r2SCAN with HSE06's shift predicts that amorphous As₂₀Sb₂₀Se₆₀ (remark: a learned potential made the glass) has a real part of the refractive index at 1550 nm of 2.952.
r2SCAN with HSE06's shift gives amorphous Se₈₀P₁₅As₅ (remark: a learned potential made the glass) a real part of the refractive index at 1550 nm of 2.695.